First-principles data

[ωB97M-V//ωB97X-D3(BJ)] gas-phase ligand-exchange reaction RhCl(CO)₂ + SiF₄ → RhF(CO)₂ + SiClF₃: Eckart-barrier tunneling enhancement factor at the highest saddle point at 100 °C = 1, Eckart-barrier tunneling enhancement factor at the highest saddle point at 200 °C = 1, Eckart-barrier tunneling enhancement factor at the highest saddle point at 300 °C = 1, Eckart-barrier tunneling enhancement factor at the highest saddle point at 400 °C = 1
[ωB97M-V//ωB97X-D3(BJ)] Al(CH₃)ClF + HF → AlClF₂ + CH₄ (gas-phase protonolysis): Eckart-barrier tunneling enhancement factor at the highest saddle point at 100 °C = 1, Eckart-barrier tunneling enhancement factor at the highest saddle point at 200 °C = 1, Eckart-barrier tunneling enhancement factor at the highest saddle point at 300 °C = 1, Eckart-barrier tunneling enhancement factor at the highest saddle point at 400 °C = 1
[ωB97M-V//ωB97X-D3(BJ)] TaH₂(CH₃O)₃ + H₂ → TaH₃(CH₃O)₂ + CH₃OH (gas-phase protonolysis): Eckart-barrier tunneling enhancement factor at the highest saddle point at 100 °C = 1, Eckart-barrier tunneling enhancement factor at the highest saddle point at 200 °C = 1, Eckart-barrier tunneling enhancement factor at the highest saddle point at 300 °C = 1, Eckart-barrier tunneling enhancement factor at the highest saddle point at 400 °C = 1
[ωB97M-V//ωB97X-D3(BJ)] gas-phase ligand exchange NbH3Cp2 + Al(CH3)3 → NbH3(CH3)Cp + Al(CH3)2Cp: Eckart-barrier tunneling enhancement factor at the highest saddle point at 100 °C = 1, Eckart-barrier tunneling enhancement factor at the highest saddle point at 200 °C = 1, Eckart-barrier tunneling enhancement factor at the highest saddle point at 300 °C = 1, Eckart-barrier tunneling enhancement factor at the highest saddle point at 400 °C = 1
[ωB97M-V//ωB97X-D3(BJ)] gas-phase ligand exchange between Ir(acac)(CO)₂ and TiCl₄ yielding IrCl(CO)₂ and Ti(acac)Cl₃, acac: acetylacetonate: Eckart-barrier tunneling enhancement factor at the highest saddle point at 100 °C = 1, Eckart-barrier tunneling enhancement factor at the highest saddle point at 200 °C = 1, Eckart-barrier tunneling enhancement factor at the highest saddle point at 300 °C = 1, Eckart-barrier tunneling enhancement factor at the highest saddle point at 400 °C = 1
[ωB97M-V//ωB97X-D3(BJ)] SiBrI₃ + HI → SiI₄ + HBr (gas-phase protonolysis): Eckart-barrier tunneling enhancement factor at the highest saddle point at 100 °C = 1.1, Eckart-barrier tunneling enhancement factor at the highest saddle point at 200 °C = 1.1, Eckart-barrier tunneling enhancement factor at the highest saddle point at 300 °C = 1.1, Eckart-barrier tunneling enhancement factor at the highest saddle point at 400 °C = 1
[ωB97M-V//ωB97X-D3(BJ)] gas-phase protolysis Sc(Me-amd)3 + N2H4 → Sc(Me-amd)2(NH2NH) + HMe-amd, HMe-amd: N,N'-dimethylacetamidine, Me-amd: N,N'-dimethylacetamidinate: Eckart-barrier tunneling enhancement factor at the highest saddle point at 100 °C = 1, Eckart-barrier tunneling enhancement factor at the highest saddle point at 200 °C = 1, Eckart-barrier tunneling enhancement factor at the highest saddle point at 300 °C = 1, Eckart-barrier tunneling enhancement factor at the highest saddle point at 400 °C = 1
[ωB97M-V//ωB97X-D3(BJ)] MoCl₄ + H₂O₂ → Mo(OOH)Cl₃ + HCl (gas-phase protonolysis): Eckart-barrier tunneling enhancement factor at the highest saddle point at 100 °C = 1.5, Eckart-barrier tunneling enhancement factor at the highest saddle point at 200 °C = 1.3, Eckart-barrier tunneling enhancement factor at the highest saddle point at 300 °C = 1.2, Eckart-barrier tunneling enhancement factor at the highest saddle point at 400 °C = 1.2
[ωB97M-V//ωB97X-D3(BJ)] the gas-phase abstraction SiCl(CH3)3 + O → SiCl(CH2)(CH3)2 + OH: Eckart-barrier tunneling enhancement factor at the highest saddle point at 100 °C = 4.6, Eckart-barrier tunneling enhancement factor at the highest saddle point at 200 °C = 2.7, Eckart-barrier tunneling enhancement factor at the highest saddle point at 300 °C = 2, Eckart-barrier tunneling enhancement factor at the highest saddle point at 400 °C = 1.7
[ωB97M-V//ωB97X-D3(BJ)] the gas-phase ligand exchange Ir(acac)(cod) + TiCl4 → Ir(cod)Cl + Ti(acac)Cl3, acac: acetylacetonate, cod: 1,5-cyclooctadiene: Eckart-barrier tunneling enhancement factor at the highest saddle point at 100 °C = 1, Eckart-barrier tunneling enhancement factor at the highest saddle point at 200 °C = 1, Eckart-barrier tunneling enhancement factor at the highest saddle point at 300 °C = 1, Eckart-barrier tunneling enhancement factor at the highest saddle point at 400 °C = 1